Computed values

When Cu(acac)2 + O → Cu(CH3C(O)CHC(CH2)O)(acac) + OH (all species adsorbed on Cu(111)) (acac: acetylacetonate) is calculated with rev-vdW-DF2 (remark: this method puts whole depositions too far uphill), the reaction energy relative to isolated adsorbed species, without coadsorbate interactions is -0.40 eV.